Simulation summary

| formula | symmetry | system | theory | density of states within about 0.4 eV of the Fermi level [states/eV per atom] |
|---|---|---|---|---|
| MoNb$_{2}$TaS$_{8}$ | Pmm2 | neutral sulfur vacancy (VS) (site 2 of 4), 24-atom supercell | r²SCAN+SOC | 0.401 |
| Sn$_{3}$Au$_{6}$Pd$_{7}$ | P4/mmm | neutral carbon interstitial defect (C$_{i}$), 32-atom supercell | HSE06 | 0.283 |